Calculated properties

Compound  Symmetry  System  Theory  Remark  Result  experiment
HgZn3Te4  P3m1  -  PET-OMAD-S (machine-learned potential)  -  lowest optical phonon at the zone centre (negative if imaginary) 21.32 cm⁻¹  -
monoclinic ordered MgSe₀.₄Te₀.₆  #12  applied [100]–[010] shear of +3.38%  PBE0  -  calculated band gap 2.09 eV  -
alpha-GeTe  #160  -1% (11-20) biaxial strain  SevenNet-0 (machine-learned potential)  -  lowest optical phonon at the zone centre (negative if imaginary) 77.64 cm⁻¹  -
tetragonal ScGa₂AlN₄  #99  -  TPSS  -  hole mass (harmonic mean over directions) 0.322 m_e  -
TaO₂  -  nanosheet  DFT (r2SCAN)  -  density of states within about 0.2 eV of the Fermi level 0.845 states/eV per atom  -
nitratine (NaNO₃)  #167  (11-20) plane strained biaxially by +1.5%, remaining dimensions unchanged  DFT (PBE)  doubtful: the differences between the cells may be largely numerical noise or rounding  mean electron mass 2.40 m_e  -
2H-CuInO₂  #194  applied [11-20]–[0001] shear of +3.6%  DFT (PBE)  -  mean distance to the nearest neighbour 1.937 Å; shortest distance from In to its first shell of neighbours 2.209 Å; longest distance from In to its first shell of neighbours 2.218 Å  -
tetragonal LaIrP  #109  -  DFT (PBEsol)  without LO-TO splitting  top optical phonon 344 cm-1  -
rhombohedral ordered Sn₀.₁₂₅Si₀.₈₇₅C  #160  -  DFT (PBEsol)  -  lattice constant a 3.142 Å; lattice constant c 61.82 Å; density 3.879 g/cm³; mean distance to the nearest neighbour 1.893 Å; shortest distance from Si to its first shell of neighbours 1.840 Å; longest distance from Si to its first shell of neighbours 1.917 Å  -
tetragonal NiCuAl₂  #123  (001) plane strained biaxially by +4.5%, remaining dimensions unchanged  DFT (PBE)  -  density of states within about 0.2 eV of the Fermi level 0.274 states/eV per atom; mean Fermi velocity 8.543 10⁵ m/s; energy relative to the unstrained cell 42.01 meV/atom; mean in-plane stress, positive in tension 10.67 GPa  -
beta-SrBr₂  -  -  DFT (PBEsol)  -  energy of formation -2.28 eV/atom  SrBr2 (P4/n): formation enthalpy = -715.9 kJ/mol (298 K)
monoclinic TiTa₂NbC₄  #10  +1.5% (001) biaxial strain  DFT (PBEsol)  -  volume 10.9 Å³/atom  -
hexagonal LiNi₆P₄  #187  -  DFT (LDA)  -  volume 11.2 Å³/atom  -
trigonal PtCu₂  #164  -  DFT (r2SCAN)  -  density of states within about 0.2 eV of the Fermi level 0.334 states/eV per atom  -
monoclinic GeSi₂N₄  #11  (001) plane strained biaxially by +2%, remaining dimensions unchanged  GFN1-xTB (tight binding)  -  mean electron mass 1.00 m_e  -
cubic Mo₄AlS₈  #216  under 4.5 GPa pressure  DFT (PBEsol)  doubtful: the smearing may have much effect on the result  largest spin moment on one atom 0.001 μB  -
CoCu  P-6m2  -  MACE-MPA-0 (machine-learned potential)  -  bulk modulus 152 GPa  -
trigonal PtSeTe  #156  under 1.5 GPa pressure  vdW-DF2  doubtful: it relaxed to a cell whose proportions differ from the given one's by over 8%  calculated band gap 0.00 eV  -
GeSiC2  Pmm2  -  DFT (LDA)  -  volume 11.5 Å³/atom  -
Mo2Se3Te  P3m1  -  SevenNet-0+D3(BJ) (machine-learned potential)  -  volume 21.2 Å³/atom  -
orthorhombic CsGeI₂Br  #47  -0.8% (001) biaxial strain  SevenNet-0 (machine-learned potential)  -  volume 40.1 Å³/atom  -
rhombohedral FeAlO₃  #155  -  DFT (PBEsol)  doubtful  mean electron mass 3.83 m_e  -
tetragonal Ru₇Cu  #123  -  PET-OMat-S (machine-learned potential)  -  lowest optical phonon at the zone centre (negative if imaginary) -210.6 cm⁻¹  -
monoclinic ordered HfS₀.₂₅Se₁.₇₅  #8  -  rev-vdW-DF2  -  hole mass (harmonic mean over directions) 0.290 m_e  -
orthorhombic YSc₅N₆  #47  -3% (001) biaxial strain  DFT (r2SCAN)  -  energy relative to the unstrained cell 33.98 meV/atom; mean in-plane stress, positive in tension -15.43 GPa  -
CuCoOSe  R3m  -  DFT (PBE)  -  density 6.202 g/cm³; mean distance to the nearest neighbour 2.013 Å; lattice constant a 3.259 Å; lattice constant c 18.99 Å  -
NiBr₂  -  nanosheet, ΔL/L0 = +2% along the in-plane direction orthogonal to a shortest lattice vector, other dimensions clamped  DFT (PBE)  -  ionization energy 5.89 eV  -
monoclinic Al₆As₂PSb₃  #8  -  DFT (PBEsol)  -  hole mass (harmonic mean over directions) 0.205 m_e  -
tetragonal RhCuAl₂  #123  -  MACE-MPA-0 (machine-learned potential)  -  energy of formation -0.66 eV/atom  -
wurtzite InAs  #186  -2.4% (11-20) biaxial strain  DFT (LDA)  -  energy relative to the unstrained cell 10.67 meV/atom; mean in-plane stress, positive in tension -2.570 GPa  -
tetragonal Na₂MnZnSb₂  #115  +1% (001) biaxial strain  DFT (PBE)  -  volume 24.8 Å³/atom  -
tetragonal YCo₂Pb₂  #139  -  DFT (PBE)  -  net moment 0.29 μB/atom  -